Simulation summary

gaseous ZrF4(NCMe)⁻ (doublet, anion of: (acetonitrile)tetrafluorozirconium) was studied in ωB97X-D3(BJ), where its largest F-Zr-N angle equals 173 degrees.